{"compound": "cubic Co1 Si2", "space_group": "Fm-3m", "system": "H interstitial, lowest-energy site, H coordinated by 1 Co", "method": "DFT-r2SCAN", "energy quantum of the softest of the three localised hydrogen vibrations with the host held fixed [meV]": 76, "second-lowest of the three local vibrational mode energies of H (host atoms fixed) [meV]": 76, "highest of the three localised-mode energies of hydrogen (frozen host) [meV]": 262}